Calculated properties

When Pt on Zr's site in monoclinic ZrO2 (P21/c) (charge +1, spin 1/2, about C1 symmetry, nucleus: Zr with 7 O at 2.03 to 2.38 Å, 2.38 Å from the atom with the most spin) is calculated with r2SCAN on HSE06 geometries (remark: not checked against measurements), the e²qQ/h (⁹¹Zr) is -41.7 MHz.